DFT results

MnAl in P4/mmm was studied in PBEsol+SOC, where its electronic DOS in a window of about ±0.2 eV centered on the Fermi energy equals 0.542 states/eV per atom, its highest spin moment of any atom equals 2.260 μB and its largest absolute orbital contribution to an atom's magnetic moment equals 0.029 μB. Experimentally, MnAl (τ, P4/mmm) has an ordered moment of 1.94 μB (for Mn).